First-principles data

scalar-relativistic r²SCAN predicts that a free pair of neutral nickel and zinc atoms (lowest of the calculated electronic states) has an E$_{HOMO}$ at R = 0.25 Å of -5.61 eV, an E$_{HOMO}$ at R = 0.3 Å of -5.13 eV, an E$_{HOMO}$ at R = 0.35 Å of -6.41 eV, an E$_{HOMO}$ at R = 0.4 Å of -6.37 eV, an E$_{HOMO}$ at R = 0.45 Å of -6.54 eV and an E$_{HOMO}$ at R = 0.5 Å of -6.61 eV.
PBE0-D3(BJ) predicts that gaseous AlEt3(NCMe) (NCMe: acetonitrile) has a R(Al-C), central atom-ligand of 1.985 angstrom, a R(Al-N), central atom-ligand of 2.051 angstrom, a partial charge on the central Al from IAO population analysis of 1.01 e and a QTAIM charge on the central Al of 2.34 e.
r²SCAN+rVV10 predicts that MoCl5 adsorbed on a full inhibitor layer of aniline (bound by aniline → C6H6N* + ½ H2; 4.5 per nm²), less one molecule per cell, on bare TiN(100) (1.78 nm² cell) (remark: not checked against measurements; the adsorbed precursor is ionized, so this holds only at about one per cell) has a molecular adsorption energy, E(surface + molecule) − E(surface) − E(molecule) of -1.65 eV.
rev-vdW-DF2//r²SCAN+rVV10 predicts that the reaction OH(surface) + 1/2 F2(g) → F(surface) + 1/2 O2(g) + 1/2 H2(g) on Si(100)-(2×1), with one OH and one H on each dimer, and every OH on the same side of the row, after replacing 2.5 OH per nm² by F (1.18 nm² cell) (remark: r2SCAN+rVV10 missed its lab check on metals) has an average reaction energy from zero to this coverage of -0.62 eV.
HSE06 on r²SCAN geometries gives a Ga atom (bonded to 4 O; 2.46 Å from the defect) at interstitial H (charge +1; as a hydroxyl; nearest metals Ga at 2.5 Å, In at 2.5 Å, In at 2.5 Å, Zn at 2.7 Å and In at 3.3 Å) in amorphous oxide with a metal composition of In:Ga:Zn = 4:1:1 (remark: such values missed their lab check; a learned potential made the glass) a ⁷¹Ga C_Q of 9.7 MHz.
LC-ωPBE-D3(BJ)/SMD//B3LYP-D4 gives the aqueous cleavage of the Si-O bond of Si(OSiH3)2(SiH3)-OSiH3 (a cluster model of silicon's native oxide) by F⁻ (extra explicit waters: 3, etchant: 1 M, mechanism: associative) (remark: this method missed its lab check; in ωB97M-V/SMD it lies below a neighboring minimum, so is no barrier from that side) a ΔG‡(TS1) vs. separated reactants (Si–F formation, 25 °C) of 47.5 kJ mol⁻¹.
r²SCAN-D4//PBE0-D3(BJ) gives the gas-phase reaction Pb(NEtMe)2 → Pb(NHMe)(NEtMe) + C2H4 (remark: not checked against measurements) a ΔH‡_298K for a single step of 232.7 kJ mol⁻¹.
r²SCAN + Boltzmann transport with a constant relaxation time predicts that hexagonal LaIr$_3$Ge$_2$ (No. 191) (r²SCAN geometry) (remark: this method missed its lab check on Hall coefficients for a constant mean free path; so anisotropic that a polycrystal's value can lie far from the mean) has a weak-field ordinary Hall coefficient at 295 K with the magnetic field along the a axis of 1.33 ×10⁻¹⁰ m³/C, a low-field ordinary R$_H$ (295 K, H ∥ c) of -11.6 ×10⁻¹⁰ m³/C and an ordinary Hall coefficient R$_0$ in the weak-field limit at 295 K, averaged over directions (negative for electron-like carriers) of -2.98 ×10⁻¹⁰ m³/C.
LAK on r²SCAN geometries predicts that an O atom (bonded to 3 In and 1 Zn at 2.04 to 2.21 Å) in indium zinc oxide (amorphous, 1 In per 2 Zn) (melt-quench model no. 1, without defects) (remark: such values missed their lab check; a learned potential made the glass) has a ¹⁷O quadrupole coupling C_Q (eQV_zz/h) of 2.17 MHz.
r²SCAN+rVV10//rev-vdW-DF2 gives the reaction cyclo[CCHCHCHCHCH]* → CHCHCHCHCHC* on Ru/Si-terminated CsCl-type RuSi(110) (remark: the same calculation in rev-vdW-DF2 missed its lab check) an activation barrier relative to the adsorbed reactant of 1.63 eV.
r²SCAN with HSE06 band edges predicts that a La-on-Ta substitution in ferroelectric lithium tantalate (chemical potentials referenced to the elemental phases) (remark: not converged with the cell's size; not checked against measurements) has a formation energy ΔE$_f$ with the Fermi level at the center of the bandgap of 2.92 eV and a q minimizing the formation energy E$_f$(q) at E$_F$ = E$_g$/2 above the VBM of -2 e.
ωB97M-V//r²SCAN+rVV10 gives the reaction O-Si(nPr)Cl2* + H2O → O-SiCl2(OH)* + C3H8 (co-reactant's ligand exchange; following O-H* + Si(nPr)Cl3 → O-Si(nPr)Cl2* + HCl; the grafted Si is bonded to one O of the surface) on α-cristobalite SiO$_2$(101) surface with a single-silanol density of 4.9 nm⁻² (1.63 nm² supercell) (remark: r2SCAN+rVV10 missed its lab check on barriers; a higher saddle may lie on the way) a surface reaction barrier from the adsorbed reactant, E$_{act}$ of 2.38 eV, a ΔE‡ measured from the infinitely separated reactants of 1.70 eV and a reverse activation energy from the adsorbed products of 2.89 eV.
rev-vdW-DF2 gives Nb(CH3NCH2)(N(CH3)2) adsorbed on Si-terminated NbSi2(10-12) a longest carbon-nitrogen bond length in the adsorbate of 1.49 angstrom.
HSE06 hybrid DFT gives a Cu-on-Al substitution in sapphire (alumina) (ground-state structure at each charge state q) (remark: not checked against measurements) an E(0/−) - E$_{VBM}$ of 2.59 eV, a pressure coefficient of the (0/-1) transition level relative to the valence band maximum of 19 meV/GPa and a pressure coefficient of the depth of the (0/-1) charge transition level below the conduction band edge of 33 meV/GPa.
RPBE//rev-vdW-DF2 predicts that Cu(111) with adsorbed CH$_3$C(O)NCH$_2$ (remark: the same calculation in rev-vdW-DF2 missed its lab check) has an E$_{ad}$ (negative = bound) of -0.09 eV and a ΔE$_{form}$ (ref. CH$_4$(g), NH$_3$(g), H$_2$O(g), H$_2$(g)) of 5.25 eV.
LDA on r²SCAN+rVV10 geometries gives an M-phase (P21/c) HfO$_2$ (011) film with 8 layers of metal ions and vacuum on both sides (each surface carrying 3 added HF per 37 Å²) (remark: not checked against measurements) a surface energy σ (mean of both faces, relative to the crystal and free HF at 0 K) of -1.05 J/m², an E$_{rel}$ w.r.t. monoclinic P21/c bulk and HF(g) at 0 K of -306.3 meV per cation and an average adsorption energy E$_{ads}$ per HF molecule, referenced to the clean slab (negative if favourable) of -2.238 eV.
optB86b-vdW on r²SCAN geometries gives Rh diffusion via vacancies in orthorhombic TiSi$_2$ (titanium disilicide) (No. 70) (on the Ti sublattice, in a pair with one Ti vacancy, cell setting with a < b < c) (remark: not checked against measurements; an upper bound; activation energies built on it missed their lab check) a diffusion barrier along [1$\bar{1}$0] of 3.90 eV, an upper estimate of the hopping barrier for two-dimensional migration within the (001) plane of 4.17 eV, an upper bound on the barrier to 3D long-range migration, E$_m$ of 4.17 eV and an E$_{saddle}$,max (solute hops) − E$_{min}$ (solute–vacancy pair) of 3.66 eV.
r²SCAN+rVV10 gives La-doped polar orthorhombic Hf$_{0.5}$Zr$_{0.5}$O$_2$ (Pca2₁) with La on 6.25% of cation sites and charge-compensating vacancies on 1.56% of O sites ((111) epitaxial film, -3% biaxial strain, alloy modeled by one Hf$_{15}$Zr$_{15}$La$_2$O$_{63}$ SQS) an average QTAIM atomic charge of La of 2.14 e, an average QTAIM atomic charge of Hf of 2.72 e, an average QTAIM atomic charge of Zr of 2.67 e and an average QTAIM atomic charge of O of -1.35 e.
rev-vdW-DF2 predicts that Sn on S's site in free-standing monolayer 2H-MoS2 (remark: such values missed their lab check) has an E(0/−) - E$_{VBM}$ of 1.26 eV, an E$_{CBM}$ - E(0/−) of 0.46 eV, a defect level ε(0/-1) with respect to the vacuum level of -4.90 eV, an E(−/2−) - E$_{VBM}$ of 2.22 eV, an E$_{CBM}$ - E(−/2−) of -0.49 eV and a defect level ε(-1/-2) with respect to the vacuum level of -3.94 eV.
CCSD(T)//ωB97X-D3(BJ) gives the gas-phase dissociative electron attachment e⁻ + GeH2(OH)2 → GeH(OH)2 + H⁻ (remark: not checked against measurements) a thermodynamic threshold energy at 0 K of 2.85 eV.
r²SCAN+rVV10 gives polar orthorhombic (Pca21) Hf0.5Zr0.5O2 with Ca on 3.12% of the cation sites and compensating vacancies on 1.56% of the O sites (stress-free, one quasi-random Zr16Hf15CaO63 cell) a mean strain-clamped static permittivity, electronic plus ionic of 23.0, a clamped static relative permittivity along a (long axis) of 20.0, a static dielectric tensor component ε$_{22}$ at constant strain of 24.3 and a low-frequency dielectric constant along [001], the polar axis, at constant strain of 24.8.
r²SCAN with HSE06 band edges predicts that an interstitial Al atom in α-tellurium dioxide (No. 92) (remark: a lower state may be missing) has a ZPL energy for electron capture by the +2 charge state of 2.13 eV, a relaxation energy for electron capture in charge state +2 of 0.61 eV, a mean phonon energy of the q → q − 1 electron-capture transition with q = +2 of 62 meV, a lower-bound estimate of the Huang–Rhys parameter S for electron trapping in charge state +2 of 9.9, a classical barrier for electron capture by multiphonon emission at a center of charge +2 of 0.94 eV and a PL band width W(300 K) for electron capture by the +2 state of 0.50 eV.
ωB97M-V/C-PCM//B3LYP-D4 with no outer waters and a literature proton hydration energy predicts that the acid dissociation [MoO$_2$(C$_6$H$_6$O$_7$)(OH)]⁻ ⇌ [MoO$_2$(C$_6$H$_5$O$_7$)(OH)]²⁻ + H⁺ in aqueous solution (ligand, in any protonation state: citrate) (remark: the same calculation in ωB97M-V/SMD missed its lab check) has a dissociation constant (pKa, 25 °C) of 2.0.
DFT-LDA gives wurtzite GaN alloyed with Ca and Hf at 4.17% and 4.17% of the cation sites, respectively (fully relaxed, one Ga$_{44}$Ca$_2$Hf$_2$N$_{48}$ SQS, uniform switching through the layered hexagonal (P6_3/mmc) structure) (remark: the same calculation in r2SCAN+rVV10 missed its lab check; real films switch at far lower fields) an E$_c$ (intrinsic, max. path slope, forward) of 35.8 MV/cm and a backward intrinsic coercive field (maximum-slope estimate from the switching path) of 34.8 MV/cm.